Calculated properties

Ruthenium at the carbon position (Ru_C) in 3C-silicon carbide was studied in r²SCAN with HSE06 band edges, where its ZPL (e⁻ capture at q = +2) equals 1.46 eV, its dFC (electron capture, initial charge state +2) equals 0.39 eV, its mean phonon energy Eph for capture of an electron by the +2 charge state equals 66 meV, its Huang–Rhys factor (lower bound) for electron capture in the +2 charge state equals 5.8, its configuration-coordinate crossing-point barrier for electron capture by the +2 charge state equals 0.76 eV and its luminescence band width at 300 K for capture of an electron by the defect with charge +2 equals 0.41 eV.

Within r²SCAN+rVV10, the zinc-blende phase of AlN in which magnesium substitutes for 4.17% of the cations and oxygen for 4.17% of the anions (stress-free, Al46Mg2N46O2 SQS supercell, one configuration) (remark: not checked against measurements) is found to have an energy relative to the wurtzite-type (B4) structure of 50.5 meV per formula unit.